Simulation summary

formula & space group & case & functional & remark & result \\
\hline
Ta-Mo-Mn compound Ta₂MoMn & P4/mmm & (110) slab, 6.6-Å-thick slab & r2SCAN & - & mean nearest-neighbour distance 2.705 Å; slab thickness d between the centres of the outermost atoms 4.469 Å; shortest interatomic distance d_min 2.690 Å \\
BaPt3 & R-3m & (11-20) surface, 6.8 Å film & r2SCAN & - & mean nearest-neighbour distance 2.703 Å; slab thickness d between the centres of the outermost atoms 4.729 Å; shortest interatomic distance d_min 2.599 Å \\
Ba-Sr-In compound BaSrIn & - & (110)-cut slab, ~14 Å thick, outermost Ba replaced by Ca & PBEsol & - & mean nearest-neighbour distance 3.371 Å; thickness excluding van der Waals radii 11.38 Å; shortest interatomic distance between a substituted site and the remainder of the film 3.245 Å \\
Mn-Au-Zn compound MnAu₂Zn & - & (110)-cut slab, ~9 Å thick, outermost Au replaced by Ag & PBEsol & - & mean nearest-neighbour distance 2.695 Å; thickness excluding van der Waals radii 6.870 Å; shortest interatomic distance between a substituted site and the remainder of the film 2.709 Å \\
Cr2CoGe & F-43m & (110) surface, 4.0 Å film & PBEsol & doubtful & mean nearest-neighbour distance 2.220 Å; slab thickness d between the centres of the outermost atoms 2.542 Å; shortest interatomic distance d_min 2.062 Å \\
Ni8Sb & I4/mmm & (110) surface, 10.6 Å film & PBEsol & - & mean nearest-neighbour distance 2.423 Å; slab thickness d between the centres of the outermost atoms 8.879 Å; shortest interatomic distance d_min 2.382 Å \\
In2Ga2Se3Te & Pm & sheet, 3 layers & r2SCAN+D3(BJ) & - & mean nearest-neighbour distance 2.579 Å; thickness excluding van der Waals radii 22.05 Å; average layer-to-layer distance 8.411 Å \\
Sr-Mg-Ag compound SrMg₂Ag₄ & - & (100)-cut slab, slab thickness of about 11 Å, indexed in the ordered cell, Ag atoms nearest the surface replaced with Au & PBEsol & - & mean nearest-neighbour distance 2.815 Å; thickness excluding van der Waals radii 9.553 Å; shortest interatomic distance between a substituted site and the remainder of the film 2.698 Å \\
Ag-Cu compound Ag₄Cu & P4/mmm & (110) slab, 8.1-Å-thick slab & r2SCAN & - & mean nearest-neighbour distance 2.737 Å; slab thickness d between the centres of the outermost atoms 6.148 Å; shortest interatomic distance d_min 2.572 Å \\
CaCuP₂ (calcium copper phosphide) & - & (100)-cut slab, slab thickness of about 10 Å, indexed in the ordered cell, Ca atoms nearest the surface replaced with La & PBEsol & - & mean nearest-neighbour distance 2.459 Å; thickness excluding van der Waals radii 8.550 Å; shortest interatomic distance between a substituted site and the remainder of the film 2.840 Å \\
CdNiF₄ (cadmium nickel fluoride) & Cmmm & (100) slab, 10.4-Å-thick slab & HSE06 & - & mean nearest-neighbour distance 2.036 Å; slab thickness d between the centres of the outermost atoms 9.793 Å; shortest interatomic distance d_min 1.944 Å \\
CeNi2Ge2 & I4/mmm & (100) surface, 6.1 Å film & PBEsol & - & mean nearest-neighbour distance 2.436 Å; slab thickness d between the centres of the outermost atoms 4.319 Å; shortest interatomic distance d_min 2.248 Å \\
La-Pd-Sn compound LaPd₄Sn₂ & I4/mcm & (101) slab, 11.7-Å-thick slab & r2SCAN & - & mean nearest-neighbour distance 2.697 Å; slab thickness d between the centres of the outermost atoms 10.97 Å; shortest interatomic distance d_min 2.610 Å \\
SrAuAs (strontium gold arsenide) & I4₁md & (100) slab, 8.8-Å-thick slab & r2SCAN & - & mean nearest-neighbour distance 2.718 Å; slab thickness d between the centres of the outermost atoms 7.073 Å; shortest interatomic distance d_min 2.418 Å \\
Sc-Pt-In compound ScPt₂In & - & (110)-cut slab, ~7 Å thick, outermost In replaced by Sn & PBEsol & - & mean nearest-neighbour distance 2.758 Å; thickness excluding van der Waals radii 5.265 Å; shortest interatomic distance between a substituted site and the remainder of the film 2.866 Å \\
Ru-Pt compound RuPt₅ & P4/mmm & (110) slab, 7.7-Å-thick slab & r2SCAN & - & mean nearest-neighbour distance 2.651 Å; slab thickness d between the centres of the outermost atoms 5.749 Å; shortest interatomic distance d_min 2.542 Å \\
Mn-Au-Ag compound MnAuAg & I4mm & (110) slab, 11.8-Å-thick slab & r2SCAN & - & mean nearest-neighbour distance 2.761 Å; slab thickness d between the centres of the outermost atoms 9.562 Å; shortest interatomic distance d_min 2.740 Å \\
Sn3PtS8 & R-3m & sheet, 2 layers & HSE06+D3 & - & mean nearest-neighbour distance 2.454 Å; thickness excluding van der Waals radii 8.998 Å; average layer-to-layer distance 6.048 Å \\
V₂WSi₂ (vanadium tungsten silicide) & - & (100)-cut slab, slab thickness of about 10 Å, indexed in the ordered cell, V atoms nearest the surface replaced with Ta & PBEsol & - & mean nearest-neighbour distance 2.461 Å; thickness excluding van der Waals radii 8.447 Å; shortest interatomic distance between a substituted site and the remainder of the film 2.513 Å \\
Fe & P6/mmm & (11-20) surface, 3.8 Å film & PBEsol & - & mean nearest-neighbour distance 2.389 Å; slab thickness d between the centres of the outermost atoms 2.504 Å; shortest interatomic distance d_min 2.389 Å \\
RbLiO & Pnma & (010) surface, 8.7 Å film & PBEsol & - & mean nearest-neighbour distance 2.105 Å; slab thickness d between the centres of the outermost atoms 7.995 Å; shortest interatomic distance d_min 1.749 Å \\
In₅PAs₂Sb₂ & Imm2 & (100) slab, 6.6-Å-thick slab & r2SCAN & - & mean nearest-neighbour distance 2.642 Å; slab thickness d between the centres of the outermost atoms 5.108 Å; shortest interatomic distance d_min 2.525 Å \\
Pd₂NiTe₆ (palladium nickel telluride) & C2/m & (010) slab, 8.0-Å-thick slab & r2SCAN & - & mean nearest-neighbour distance 2.561 Å; slab thickness d between the centres of the outermost atoms 6.493 Å; shortest interatomic distance d_min 2.431 Å \\
paratellurite (TeO₂) & - & - & PBEsol & doubtful & mean nearest-neighbour distance 1.902 Å \\
Pt₃Ge₂Si₂ & C2/m & (001) slab, 5.0-Å-thick slab & r2SCAN & - & mean nearest-neighbour distance 2.448 Å; slab thickness d between the centres of the outermost atoms 3.208 Å; shortest interatomic distance d_min 2.384 Å \\
Mg-Ti-Ga compound MgTi₂Ga₂ & P4/mbm & (101) slab, 9.2-Å-thick slab & r2SCAN & - & mean nearest-neighbour distance 2.595 Å; slab thickness d between the centres of the outermost atoms 8.345 Å; shortest interatomic distance d_min 2.460 Å \\
Co₂ZnSi (cobalt zinc silicide) & Fm-3m & (110) slab, 3.9-Å-thick slab & r2SCAN & - & mean nearest-neighbour distance 2.361 Å; slab thickness d between the centres of the outermost atoms 2.663 Å; shortest interatomic distance d_min 2.311 Å \\
Co-Sn compound CoSn₄ & I4₁/acd & (110) slab, 8.7-Å-thick slab & PBEsol & - & mean nearest-neighbour distance 2.605 Å; slab thickness d between the centres of the outermost atoms 7.543 Å; shortest interatomic distance d_min 2.493 Å \\
CaNiO₃ (calcium nickel oxide) & R-3c & (11-20) slab, 10.6-Å-thick slab & r2SCAN & - & mean nearest-neighbour distance 1.916 Å; slab thickness d between the centres of the outermost atoms 9.883 Å; shortest interatomic distance d_min 1.751 Å \\
MnCu2Al Heusler alloy & Fm-3m & (110) surface, 6.2 Å film & PBEsol & - & mean nearest-neighbour distance 2.514 Å; slab thickness d between the centres of the outermost atoms 4.168 Å; shortest interatomic distance d_min 2.501 Å \\
V5Mo2 & - & (100) film, about 9 Å thick ({332} on the underlying cubic axes), with Cr for the outermost V & PBEsol & - & mean nearest-neighbour distance 2.455 Å; thickness excluding van der Waals radii 7.649 Å; shortest interatomic distance between a substituted site and the remainder of the film 2.290 Å \\
Au-Zn-Al compound Au₂ZnAl₂ & Pmmn & (010) slab, 10.8-Å-thick slab & r2SCAN & - & mean nearest-neighbour distance 2.575 Å; slab thickness d between the centres of the outermost atoms 8.851 Å; shortest interatomic distance d_min 2.529 Å \\